We ran GGA-PBEsol on Au1 La1 Se2 (Pnnm, No. 58) and found that its atomic volume is 27.3 Å³/atom.

When CsIF2 (P63/mmc) is calculated with HSE06, the formation energy per atom is -1.96 eV atom⁻¹.